DFT results

palladium silicide (Pd2Si) (P31m) / rev-vdW-DF2 / density of states N(E) averaged over approximately E_F ± 0.4 eV 0.213 states/eV per atom
PtTe (R-3m), As substituting for Te, 1 in 14 / r²SCAN+D3(BJ) / density of states N(E) averaged over approximately E_F ± 0.4 eV 0.436 states/eV per atom
Y2RuFeSi2 (P-4m2) / TM / density of states N(E) averaged over approximately E_F ± 0.4 eV 0.758 states/eV per atom
yttrium bismuth oxide (Y2BiO2) (I4/mmm), In substitutional on Bi (InBi), 1 in 5 / PBEsol / density of states N(E) averaged over approximately E_F ± 0.4 eV 0.233 states/eV per atom
Yb5Cu2Cd (Fmmm) / HSE06 / density of states N(E) averaged over approximately E_F ± 0.4 eV 0.483 states/eV per atom
Ba-Rh-Ag compound Ba4Rh2Ag (I-42d) / r²SCAN+SOC / density of states N(E) averaged over approximately E_F ± 0.4 eV 0.485 states/eV per atom
Sr3Ag2Zn2P4 (P-3m1) / vdW-DF2 / density of states N(E) averaged over approximately E_F ± 0.4 eV 0.070 states/eV per atom
ordered InAs0.4Sb0.6 (C2/m), neutral In vacancy (VIn) (site 3 of 3), 30-atom cell / LDA / density of states N(E) averaged over approximately E_F ± 0.4 eV 0.476 states/eV per atom
B2 VRu, Cr substitutional on vanadium (Cr_V), 25% Cr / PBEsol / density of states N(E) averaged over approximately E_F ± 0.4 eV 1.292 states/eV per atom / spin polarization ratio near the Fermi energy 27.37 % / total magnetization of the cell 3.411 Bohr magnetons / maximum site-projected spin moment 2.360 Bohr magnetons
Ba8 Sb5 Te1 (I-4), neutral interstitial N (N_i), 28-atom cell / MS-B86bl / density of states N(E) averaged over approximately E_F ± 0.4 eV 0.643 states/eV per atom
La-Y-Ag-Cu compound LaYAgCu (P4mm), Fe substitutional on Cu (FeCu), 1 in 8 / HSE06 / density of states N(E) averaged over approximately E_F ± 0.4 eV 0.681 states/eV per atom
magnesium nickel antimonide (MgNi2Sb) (Fm-3m), Pd substitutional on Ni (PdNi), 1 in 16 / HISS / density of states N(E) averaged over approximately E_F ± 0.4 eV 0.275 states/eV per atom
scandium arsenide (Sc5As3) (P6_3/mcm), neutral Sc vacancy (VSc) (15-fold site), 48-atom cell / HSE06 / density of states N(E) averaged over approximately E_F ± 0.4 eV 0.561 states/eV per atom
C1 Si6 (R3m), neutral native Si interstitial (Si_i), 42-atom cell / LDA / density of states N(E) averaged over approximately E_F ± 0.4 eV 0.154 states/eV per atom
Co-Ag-Cu compound CoAgCu4 (P4mm) / r²SCAN+rVV10 / density of states N(E) averaged over approximately E_F ± 0.4 eV 0.454 states/eV per atom / spin polarization ratio near the Fermi energy -36.13 % / maximum site-projected spin moment 1.919 Bohr magnetons
B1 Br1 Cl4 Sc4 (C2/m), neutral Sc vacancy (VSc) (next to 2 B, 2 Br and 2 Cl), 30-atom cell / PBEsol / density of states N(E) averaged over approximately E_F ± 0.4 eV 0.360 states/eV per atom
HfZr2Cu (P4/mmm), Ta substituting for Hf, 1 in 8 / HSE12s / density of states N(E) averaged over approximately E_F ± 0.4 eV 0.729 states/eV per atom
Hf4 N1 O1 (P2_1/c) / PBEsol / density of states N(E) averaged over approximately E_F ± 0.4 eV 0.464 states/eV per atom / Voigt–Reuss–Hill shear modulus 116.5 GPa / E_Hill 289.8 GPa / Poisson's ratio (Voigt–Reuss–Hill average) 0.244 / polycrystalline longitudinal sound velocity 5.000 km/s / shear sound speed (polycrystalline) 2.909 km/s
ordered NbSe1.5Te0.5 (P-6m2) / r²SCAN+D3(BJ) / density of states N(E) averaged over approximately E_F ± 0.4 eV 0.770 states/eV per atom
niobium titanium selenide (NbTi2Se6) (C2/m) / HSE06 / density of states N(E) averaged over approximately E_F ± 0.4 eV 0.324 states/eV per atom
ScCuIn (P31m) / OFR2 / density of states N(E) averaged over approximately E_F ± 0.4 eV 0.466 states/eV per atom
B3N2As (P3m1), Te substituting for As (site 2 of 2), 1 in 8 / PBEsol (remark: doubtful) / density of states N(E) averaged over approximately E_F ± 0.4 eV 0.205 states/eV per atom
Ca-Ag-Zn compound CaAg11Zn (P-1), neutral Zn-on-Ag antisite defect (ZnAg) (next to 12 Ag, 1 Ca and 1 Zn), 26-atom cell / AM05 / density of states N(E) averaged over approximately E_F ± 0.4 eV 0.317 states/eV per atom
Al1 Ba1 Ca1 O6 Ru1 (F-43m) / LDA (VWN) (remark: not the ground state) / density of states N(E) averaged over approximately E_F ± 0.4 eV 0.430 states/eV per atom / spin polarization ratio near the Fermi energy 0.39 % / maximum site-projected spin moment 1.041 Bohr magnetons
Ru-Pt compound Ru5Pt7 (Cm), Au substitutional on Pt (AuPt) (site 1 of 7), 1 in 21 / HSE06 / density of states N(E) averaged over approximately E_F ± 0.4 eV 0.702 states/eV per atom
Rh-In compound RhIn5 (Pmma), Pb substitutional on In (PbIn) (site 2 of 4), 1 in 20 / HSE06 / density of states N(E) averaged over approximately E_F ± 0.4 eV 0.295 states/eV per atom
Ca-Cu-Ga-Sn compound Ca3CuGa3Sn2 (P-62m) / rMS-RPBEl / density of states N(E) averaged over approximately E_F ± 0.4 eV 0.330 states/eV per atom
Ca2ZnGa4Al3 (P-4m2), neutral Ga vacancy (site 3 of 3), 30-atom cell / HSE06 / density of states N(E) averaged over approximately E_F ± 0.4 eV 0.228 states/eV per atom
ZrNb5N6 (P-6m2) / v2-sregTM / density of states N(E) averaged over approximately E_F ± 0.4 eV 0.248 states/eV per atom
La-Pd compound LaPd (Pnma), Au substitutional on Pd (AuPd), 1 in 16 / optPBE-vdW / density of states N(E) averaged over approximately E_F ± 0.4 eV 0.778 states/eV per atom
Ge1 Sc1 Se1 (P4/nmm), Y substitutional on Sc (YSc), 12.5% Y / HSE06 (remark: doubtful) / density of states N(E) averaged over approximately E_F ± 0.4 eV 0.237 states/eV per atom
ZrTiN2 (I41/amd), neutral Ti-on-Zr antisite, 32-atom cell / HSE06 / density of states N(E) averaged over approximately E_F ± 0.4 eV 0.354 states/eV per atom